Simulation summary

Hf(NH)Cl3(a) → Hf(NH)Cl2(a) + Cl(a) on HfN(100)-Hf/N by rev-vdW-DF2 → Hf-Cl distance in the transition state (breaking bond) 4.09 Å, magnitude of the transition state's imaginary frequency (rigid slab) 39 cm-1, net Bader charge on the adsorbate in the transition state -1.29 e, zero-point correction to the forward barrier -0.02 eV
reaction of adsorbed HfCl4 with adsorbed SiH3 to adsorbed HfCl3 and adsorbed SiH3Cl on Si-terminated HfSi(210) (axes b < c < a) by rev-vdW-DF2 → Hf-Cl distance in the transition state (breaking bond) 3.21 Å, Cl-Si distance in the transition state (forming bond) 3.08 Å, magnitude of the transition state's imaginary frequency (rigid slab) 73 cm-1, net Bader charge on the adsorbate in the transition state -1.22 e, zero-point correction to the forward barrier 0.01 eV